Computed values

According to DFT-r2SCAN, cubic LiLaTl₂ intermetallic (Fm3̄m) has a wavelength (dip in reflectance) of 520 nm and a reflectance (dip in reflectance) of 57 %.
At the DFT-r2SCAN level, Ta2VRh (P4/mmm) shows a wavelength (dip in reflectance) of 400 nm and a reflectance (dip in reflectance) of 48 %.
According to DFT-r2SCAN, tetragonal barium gold zinc germanide Ba₂Au₃ZnGe₄ (P4̄m2) has a wavelength (dip in reflectance) of 570 nm and a reflectance (dip in reflectance) of 45 %.
At the DFT-r2SCAN level, orthorhombic strontium copper silicide SrCu₂Si (Cmcm) shows a wavelength (dip in reflectance) of 540 nm and a reflectance (dip in reflectance) of 47 %.
According to DFT-r2SCAN, cubic Mg₂PdPt intermetallic (Fm3̄m) has a wavelength (dip in reflectance) of 430 nm and a reflectance (dip in reflectance) of 51 %.
At the DFT-r2SCAN level, hexagonal zirconium aluminum carbide Zr₃Al₃C₅ (P6₃/mmc) shows a wavelength (dip in reflectance) of 570 nm and a reflectance (dip in reflectance) of 25 %.
At the DFT-r2SCAN level, tetragonal Sc₄RhPt₃ intermetallic (P4/mmm) shows a wavelength (dip in reflectance) of 420 nm and a reflectance (dip in reflectance) of 22 %.
At the DFT-r2SCAN level, Na2ZrOsO6 (Fm-3m) shows a wavelength (dip in reflectance) of 680 nm and a reflectance (dip in reflectance) of 4 %.
According to DFT-r2SCAN, hexagonal HfZrTi intermetallic (P6₃/mmc) has a wavelength (dip in reflectance) of 420 nm and a reflectance (dip in reflectance) of 55 %.
According to DFT-r2SCAN, tetragonal MnPt₆In intermetallic (P4/mmm) has a wavelength (dip in reflectance) of 640 nm and a reflectance (dip in reflectance) of 59 %.
According to DFT-r2SCAN, FeCoNiZn (F-43m) has a wavelength (dip in reflectance) of 610 nm and a reflectance (dip in reflectance) of 54 %.
At the r2SCAN+rVV10 level, tetragonal lanthanum rhodium selenide La₃RhSe₂ (I4/mmm) shows a wavelength (dip in reflectance) of 570 nm and a reflectance (dip in reflectance) of 24 %.
At the r2SCAN+rVV10 level, Ac4ThP5 (I4/m) shows a wavelength (dip in reflectance) of 410 nm and a reflectance (dip in reflectance) of 27 %.
At the DFT-r2SCAN level, cubic GdPd₃ intermetallic (Pm3̄m) shows a wavelength (dip in reflectance) of 660 nm and a reflectance (dip in reflectance) of 39 %.
At the DFT-r2SCAN level, orthorhombic Ga₃Al₁₁ intermetallic (Immm) shows a wavelength (dip in reflectance) of 650 nm and a reflectance (dip in reflectance) of 84 %.
According to DFT-r2SCAN, YMgGa4 (P-6m2) has a wavelength (dip in reflectance) of 550 nm and a reflectance (dip in reflectance) of 62 %.
According to DFT-r2SCAN, tetragonal Ru₂TiGa intermetallic (P4/mmm) has a wavelength (dip in reflectance) of 410 nm and a reflectance (dip in reflectance) of 55 %.
At the DFT-r2SCAN level, tetragonal scandium platinum copper silicide Sc₂Pt₃CuSi₄ (P4̄m2) shows a wavelength (dip in reflectance) of 550 nm and a reflectance (dip in reflectance) of 41 %.
According to DFT-r2SCAN, monoclinic Sr₂PdSn₂ intermetallic (C2/m) has a wavelength (dip in reflectance) of 720 nm and a reflectance (dip in reflectance) of 43 %.
According to DFT-r2SCAN, AgAuCd2 (Fm-3m) has a wavelength (dip in reflectance) of 620 nm and a reflectance (dip in reflectance) of 61 %.
According to DFT-r2SCAN, hexagonal nickel silicide Ni₂Si₃ (P6₃/mmc) has a wavelength (dip in reflectance) of 570 nm and a reflectance (dip in reflectance) of 39 %.
According to DFT-r2SCAN, BaCu2Zn (R3m) has a wavelength (dip in reflectance) of 740 nm and a reflectance (dip in reflectance) of 62 %.
According to DFT-r2SCAN, orthorhombic lanthanum palladium nitride La₃PdN (Pnma) has a wavelength (dip in reflectance) of 410 nm and a reflectance (dip in reflectance) of 29 %.
At the r2SCAN+rVV10 level, rhombohedral HgGaSbTe (R3m) shows a wavelength (dip in reflectance) of 460 nm and a reflectance (dip in reflectance) of 37 %.